First-principles data

When CsRbCa2AsSb (space group P4mm, tetragonal) is calculated with DFT (LDA), the bulk modulus is 22 GPa.

We ran SevenNet-l3i5 (machine-learned potential) on CsRbPdCl4 (space group Pmmm, orthorhombic) and found that its bulk modulus is 10 GPa.

We ran DFT-HSE06 on TaNb2N (space group C2/m, monoclinic) and found that its bulk modulus is 245 GPa.

We ran rVV10 on NbPt2S2Se4 (space group P3m1, trigonal) and found that its bulk modulus is 45 GPa.

We ran MACE-MPA-0 (machine-learned potential) on Cs2TiTeO6 (space group Fm-3m, cubic) and found that its bulk modulus is 113 GPa.

When Ti3NbPd8 (space group C2/m, monoclinic) is calculated with DFT-PBEsol, the bulk modulus is 153 GPa.

We ran DFT-PBEsol on CuAgHgGeS3Te (space group P1, triclinic) and found that its bulk modulus is 60 GPa.

When CuSc2O (space group R3m, rhombohedral) is calculated with DFT-PBEsol, the bulk modulus is 118 GPa.

When KLi2P (space group Fm-3m, cubic) is calculated with DFT-PBEsol, the bulk modulus is 34 GPa.

We ran PBEsol+U on FrCuO2 (space group Cmcm, orthorhombic) and found that its bulk modulus is 33 GPa.

When ScIrCoGa (space group F-43m) is calculated with DFT-HSE06, the bulk modulus is 187 GPa.

We ran PET-MAD-S 1.6 (machine-learned potential) on Fr2Na6Te3Se (space group Fmm2, orthorhombic) and found that its bulk modulus is 16 GPa.